Computed values

NaClF5 (space group Cmcm, #63) by DFT-r2SCAN → average volume per atom 15 Å³ per atom